At the HSE06 on r²SCAN geometries level, an O atom (bonded to 1 In and 3 Zn; 3.28 Å from the defect) at interstitial H (charge +1; as a hydroxyl; nearest metals Zn at 2.3 Å, In at 2.3 Å, Zn at 2.4 Å, Ga at 2.7 Å and Zn at 3.0 Å) in a-InGaZnO (In:Ga:Zn = 2:1:3) (remark: such values missed their lab check; a learned potential made the glass) shows a C_Q(¹⁷O) of -2.68 MHz. According to r²SCAN + Landauer transport, Ti substituting for Al at the Σ5 (310)[001] symmetric tilt grain boundary in L12 Al3Sc (1.89 solute atoms per nm²) (remark: this method missed its lab check on pure metals' clean boundaries; what a magnetic solute adds depends strongly on the functional; the functionals differ on the solute's moment; may not be converged) has an excess specific resistance relative to the clean boundary of 0.080 fΩ m², an area-specific resistance of 1.87 fΩ m², an average probability of electron reflection of 52.0 % and a ballistic Landauer conductance per unit area of 0.2777 ×10¹⁵ S/m². According to transition-state theory on rev-vdW-DF2//r²SCAN+rVV10, tricarbonyl(cycloheptatriene)molybdenum adsorbed on bare C54-TiSi2(001) (1.57 nm² cell) (remark: not checked against measurements; a lower, reacted state exists; includes a rearrangement of the surface; the adsorbed molecule has a nearly broken bond; the slab has a lower form) has an activation energy for molecular desorption from the Arrhenius equation at 250 °C of 2.97 eV, a log10 k_des (k_des in s⁻¹) for desorption of the intact molecule at 150 °C of -15.3, a log10 k_des (k_des in s⁻¹) for desorption of the intact molecule at 250 °C of -8.5, a log10 k_des (k_des in s⁻¹) for desorption of the intact molecule at 350 °C of -4.0 and a log10 k_des (k_des in s⁻¹) for desorption of the intact molecule at 450 °C of -0.7. At the DD-RSH-CAM level, Mg(i) in ordered Hf0.5Zr0.5O2 in P21, No. 4 (atomically ordered alloy) (remark: a lower state may be missing; this method missed its lab check on levels) shows a zero-phonon transition energy for hole capture by the q = +1 defect of 5.48 eV, a structural relaxation energy after a defect of charge +1 captures a hole of 1.05 eV, a free-to-bound emission peak (radiative hole capture, initial q = +1) of 4.43 eV and a FWHM at 300 K of the luminescence from hole capture by a centre of charge +1 of 0.66 eV. At the harmonic transition-state theory on r²SCAN+rVV10//rev-vdW-DF2 level, dissociation of adsorbed Al(CH3)Cl2 into Al(CH3)Cl* and Cl* on Al-terminated RuAl(100) (remark: the same calculation in rev-vdW-DF2 missed its lab check on barriers) shows a log10 kf(200 °C) in s⁻¹ of 6.1, a log10 kf(300 °C) in s⁻¹ of 7.4, a log10 kf(400 °C) in s⁻¹ of 8.2, a log10(k_rev/s⁻¹) at 300 °C, per site at unit coverages of 11.7 and a log10 of the reactive sticking coefficient at 300 °C of 0.0. According to rev-vdW-DF2//r²SCAN+rVV10, MoO2Br2 adsorbed on NH2/NH3-terminated AlN(0001), with NH2 on 3/4 and NH3 on 1/4 of the topmost Al atoms (1.00 nm² periodic slab model) (remark: not checked against measurements; includes a surface proton's move; the polar slab has an unscreened field) has a non-dissociative adsorption energy (negative if bound) of -0.59 eV. According to HSE06, Cu(Zr) in m-ZrO2 (charge +2, spin 3/2, about C1 symmetry, nucleus: O with 3 Zr at 2.08 to 2.16 Å, 6.09 Å from the atom with the most spin) (remark: a lower, rearranged state exists; the ground state is unsure) has a principal component of A(¹⁷O) with the smallest absolute value of -0.11 MHz, an intermediate-magnitude principal value of the ¹⁷O hyperfine tensor of -0.24 MHz, a principal component of A(¹⁷O) with the largest absolute value of -8.61 MHz and a core spin-polarisation contribution to A_iso(¹⁷O) of 2.37 MHz. At the PBE0-D3(BJ)//ωB97X-D3(BJ) level, the gas-phase oxidative addition CoCp(CO) + H2O → CoHCp(OH)(CO) (remark: the same calculation in ωB97M-V missed its lab check on activation energies) shows a ΔH‡(298 K) relative to separated reactants on the singlet surface of 111.4 kJ mol⁻¹. According to HSE06-D3(BJ)//r²SCAN+rVV10, the ligand transfer F* + In(CH3)3 → CH3* + InF(CH3)2, which hands CH3 to a top Hf atom (originally bonded to 5 F and 1 O) on amorphous HfO2 with 6.7 F per nm² (1.19 nm² cell) (remark: not checked against measurements; one patch of a glass that a learned potential made; the ligand ends on another atom; the surface is metastable, as it has a lower form) has an energy of the separated products relative to the separated reactants of 1.24 eV and an energy to desorb the gaseous product of 1.72 eV. At the RPBE//rev-vdW-DF2 level, Al(C2H5)F* → AlF* + C2H5* on Al-terminated Al3Ti(110) (remark: this method puts whole depositions too far uphill) shows a reaction energy for separately adsorbed reactants and products of 0.52 eV. According to ωB97M-V//ωB97X-D3(BJ), the gas-phase dissociative electron attachment e⁻ + ZnEt(NiPr2) → ZnEt + NiPr2⁻ (remark: not checked against measurements) has an Eth (thermochemical, 0 K) of 2.33 eV. According to transition-state theory on optB88-vdW//r²SCAN+rVV10, the reaction O-[C4H12NSi]* + MoOCl4 → O-MoCl4(O[C4H12NSi])* at a full inhibitor layer of bis(dimethylamino)dimethylsilane (bound by SiMe2(NMe2)2 + H* → SiC4H12N* + C2H7N; 1.8 per nm²) on amorphous Al2O3 with 7.2 OH per nm² (1.11 nm² cell, gas at 10 Pa) (remark: not checked against measurements; from a constrained structure, not a true saddle; one patch of a glass that a learned potential made; the slab has a lower form; with estimated vibrations) has a log10[k(400 °C)/s⁻¹] for the adsorbed precursor state reacting of 1.7. According to DLPNO-CCSD(T)/CBS//B3LYP-D4 plus ωB97M-V/SMD solvation, the aqueous-phase reaction between HF2⁻ and SiH2(OSiH3)–OSiH3 (hydrogen silsesquioxane cluster model) that breaks the Si–O bond (extra explicit waters: 3, etchant: 1 M, mechanism: associative) (remark: this method missed its lab check; the change with temperature is unreliable) has a log10(k_Eyring/s⁻¹) per bond at 80 °C with 1 mol/L etchant of 4.1. According to transition-state theory on rev-vdW-DF2//r²SCAN+rVV10, the reaction [C4H7O]* + Ru(dmbd)(CO)3 → [C4H7O]Ru(dmbd)(CO)2* + CO (Ru(dmbd)(CO)3 = tricarbonyl(2,3-dimethylbutadiene)ruthenium) at a full inhibitor layer of butanal (bound by butanal → C4H7O* + ½ H2; 3.8 per nm²), less one molecule per cell, on bare ruthenium(0001) (in-plane cell area 1.57 nm², pressure of the gas 10 Pa) (remark: not checked against measurements; a spectator ligand has slipped on or left its metal; with estimated vibrations) has a log10[k(250 °C)/s⁻¹] for the adsorbed precursor state reacting of 4.4. According to LAK on r²SCAN geometries, an O atom (bonded to 3 Zn; to 1 In and 3 Zn without the defect; 2.10 Å from the defect) at interstitial H (charge +1; as a hydroxyl; nearest metals Zn at 2.4 Å, In at 2.7 Å, In at 2.9 Å, Zn at 2.9 Å and In at 2.9 Å) in InGaZnO4 with an amorphous structure (remark: such values missed their lab check; a learned potential made the glass; includes a lasting rearrangement of the glass) has a C_Q(¹⁷O) of 2.31 MHz. According to r²SCAN+rVV10, the band of the symmetric Si-C stretch of CH3 bonded to Si (mixed with the motion of the slab's own bonds; one mode per cell) at the reacting site after the step O-H* + SiMe3(OEt) → O-SiMe3* + EtOH on amorphous SiO2 slab bearing 4.1 OH per square nanometer of surface (slab model with a cell area of 1.5 nm²) (remark: such values missed their lab check in r2SCAN+rVV10; one small patch, and a learned potential made the glass; the product may have lower forms; less sure, as it couples to atoms that were held) has a harmonic wavenumber of 599 1/cm and a harmonic frequency ω of the deuterated analog (D for H) of 547 1/cm. According to r2SCAN, half-Heusler NiMgSb has an a of 6.033 Å. Measurements on it find a = 6.048 Å (cubic fluorite-like). At the ωB97X-D3(BJ) level, gaseous OsMe2⁻ (quartet, anion of: dimethylosmium) shows a zero point energy (ZPE) of 1.803 eV. According to harmonic transition-state theory on RPBE//rev-vdW-DF2, the surface reaction Mo(NH2)Br3(ads) → Mo(NH2)Br2(ads) + Br(ads) on the Mo/N-terminated (001) plane of β-Mo2N has a log10 kf(200 °C) in s⁻¹ of 7.8, a log10 kf(300 °C) in s⁻¹ of 8.7, a log10 kf(400 °C) in s⁻¹ of 9.3 and a log10(k_rev/s⁻¹) at 300 °C, per site at unit coverages of 10.1. According to ωB97M-V//ωB97X-D3(BJ), the gas-phase dissociation Mo(NtBu)2Me → Mo(NtBu)Me + NtBu (remark: not checked against measurements; the double hybrid and the other functionals disagree) has a D_0 of 4.65 eV. At the transition-state theory on ωB97M-V//r²SCAN+rVV10 level, the reaction [C5H9O2]* + HfCl4 → Cl* + [C5H9O2]HfCl3 at a full inhibitor layer of pivalic acid (bound by tBuCOOH + NH2* → C5H9O2* + NH3; 3.4 per nm²) on non-crystalline Si3N4 with 4.3 surface NH2 and 4.3 surface NH per square nanometer (in-plane cell area 1.16 nm², pressure of the gas 10 Pa) (remark: not checked against measurements; from a constrained structure, not a true saddle; its edge-sharing tetrahedra may be unusually reactive; one patch of a glass that a learned potential made; the final products' energy is unknown; the slab has a lower form; with estimated vibrations) shows a log10 of the net turnover frequency in s⁻¹ at 150 °C, neglecting competing reactions of -39.7, a log10 of the net turnover frequency in s⁻¹ at 250 °C, neglecting competing reactions of -32.4 and a log10 of the net turnover frequency in s⁻¹ at 350 °C, neglecting competing reactions of -27.5. At the r2SCAN level, a Zn atom (bonded to 4 O; 2.52 Å from the defect) at interstitial H (charge -1; as H on metal; nearest metals Ga at 1.5 Å, Zn at 2.5 Å, In at 2.5 Å, Ga at 3.0 Å and Zn at 3.4 Å) in a-InGaZnO (In:Ga:Zn = 1:3:2) (remark: not checked against measurements; a learned potential made the glass; usually not the lowest form at this charge; without the cell's charged background, about 0.2 eV higher per unit of positive charge; with the core hole its sign may differ) shows a Zn 1s binding energy shift in the initial-state approximation, relative to the Zn mean in the pristine film of -0.21 eV and a Zn 1s BE shift (initial state only, same atom, defective minus pristine) of -0.04 eV. According to scalar-relativistic MP2, the Sc + Fe system (two neutral atoms in free space) (lowest state found, referenced to the free atoms) (remark: not checked against measurements) has a V(r = 0.6 Å) of 529.0 eV, a V(r = 0.7 Å) of 280.1 eV, a V(r = 0.8 Å) of 154.3 eV, a V(r = 0.9 Å) of 87.19 eV, a V(r = 1 Å) of 48.54 eV and a V(r = 1.4 Å) of -2.434 eV. According to ωB97M-V//ωB97X-D3(BJ), the gas-phase dissociative ionization e⁻ + Fe(acac)2 → Fe(acac) + acac⁺ (rearranged) + 2 e⁻ (acac: acetylacetonato) (remark: not checked against measurements; a ground state's spin is unsure) has an Eth (thermochemical, 0 K) of 13.19 eV. According to PBE0-D3(BJ)/SMD//B3LYP-D4, Si–O bond cleavage in Si(OH)3-OSiH3 (a cluster model of SiO2) by HCl in aqueous solution (3 extra explicit H2O, [preassociated etchant] = 1 M, associative mechanism) (remark: this method missed its lab check; the change with temperature is unreliable) has a log10 k (Eyring, per bond, k in s⁻¹, 80 °C, 1 M preassociated etchant) of -2.4. According to LAK + Landauer transport, the asymmetric 43.2° grain boundary (5 -8 4)/(-10 -2 1) (Σ35) in fcc Rh (remark: the same calculation in r2SCAN missed its lab check) has an area-specific resistance of 0.425 fΩ m², an average probability that an electron coming from the (5 -8 4) grain is reflected of 49.0 %, an average probability that an electron coming from the (-10 -2 1) grain is reflected of 50.8 % and a ballistic Landauer conductance per unit area of 1.175 ×10¹⁵ S/m². According to r2SCAN, an O atom (of a hydroxyl; neighbours Zn at 2.03 Å (which has 4 O), Zn at 2.04 Å (4 O), Zn at 2.09 Å (4 O); H at 1.003 Å; 1.0 Å from the defect) at interstitial H (charge +1; as a hydroxyl; nearest metals Zn at 2.3 Å, Zn at 2.4 Å, Zn at 2.4 Å, Zn at 2.6 Å and Zn at 2.6 Å) in amorphous In-Zn oxide (In:Zn = 1:3) (remark: not checked against measurements; a learned potential made the glass; without the cell's charged background, about 0.2 eV higher per unit of positive charge; with the core hole its sign may differ) has an O 1s binding energy shift in the initial-state approximation, relative to the O mean in the pristine film of 0.71 eV and an O 1s BE shift (initial state only, same atom, defective minus pristine) of 0.97 eV. According to HSE06//r²SCAN+rVV10, the reaction HCl(g) → HCl(surface, split or whole) on rearranged form of hydroxylated hexagonal La2O3(0001), with OH, after adsorbing 0.8 HCl per nm² (1.20 nm² cell) (remark: not checked against measurements) has a mean energy change of the reaction on going from zero to this coverage of -2.30 eV. According to r²SCAN+rVV10 with PBEsol's Born charges and ε∞, SrHfO3 perovskite with 2 Al on Hf sites and 1 oxygen vacancy per 8 f.u. (lowest arrangement found, stress-free, space group Amm2, pseudocubic axes a ≤ b ≤ c, single domain at 0 K and fixed strain) (remark: this method missed its lab check) has an orientationally averaged static dielectric constant of 24.9, an a-axis static dielectric constant of 23.5, a b-axis static k value of 23.5 and a static permittivity parallel to the c axis of 27.6. At the r²SCAN-D4/SMD//B3LYP-D4 with no outer waters level, the aqueous conversion of [VO2(C2H4O2)(H2O)3]⁺ (distorted octahedral, singlet, ligand bound by 1 carboxyl O, protonated at carboxyl O) to [VO2(C2H4O2)(H2O)2]⁺ (trigonal bipyramidal, singlet, ligand bound by 1 carboxyl O, protonated at carboxyl O) (balanced by liquid water; ligand, in any protonation state: acetate) (remark: not checked against measurements) shows a standard Gibbs energy difference (products − reactants) at 25 °C of 7.7 kJ mol⁻¹. According to r²SCAN+rVV10, ZrO2:(La,W) in the polar Pca2₁ phase, on 6.25% and 3.12% of cation sites respectively (σ = 0, Zr29La2WO64 SQS (one configuration), monodomain, direction 1 = longest axis, direction 3 = +P defined from the fluorite structure) (remark: not checked against measurements) has an elastic modulus C11 of 319 GPa, an elastic modulus C22 of 363 GPa, an elastic modulus C33 of 347 GPa, an elastic modulus C23 of 121 GPa, an elastic modulus C13 of 97 GPa and an elastic modulus C12 of 128 GPa. At the ωB97M-V without VV10//ωB97X-D3(BJ) level, gaseous Ge(SiH3)4 (name: tetrakis(silyl)germane) shows a dipole moment μ of 0.00 D.